Crystal	System	Method	Remark	Bond length averaged over the stretching bonds [Å]
amorphous SiO2 surface carrying 4.1 × 10¹⁴ OH/cm²	band of the O-C stretch of CH3 bonded to O (mixed with the Si-O stretch of O bonded to C and Si; the higher in wavenumber of 2 such; one mode per cell) at the reacting site after the step O-H* + SiPh(OMe)3 → O-SiPh(OMe)2* + MeOH, simulation cell of 1.5 nm²	rev-vdW-DF2	one small patch, and a learned potential made the glass; the product may have lower forms	1.433